{"formula": "Ca3O4Zn", "sg": "Cmmm", "xc": "r2SCAN", "volume [Å³ per atom]": 13}
{"formula": "AlAs2Ga2Sb", "sg": "C222", "xc": "HSE06", "formation energy [eV per atom]": 0.0}
{"formula": "CNV2W4", "sg": "P-3m1", "xc": "MS0", "remark": "doubtful: it includes the strain energy of another functional's geometry", "formation energy [eV per atom]": 0.2}
{"formula": "Au4In7Pd", "sg": "P-43m", "xc": "PBEsol", "formation energy [eV per atom]": -0.2}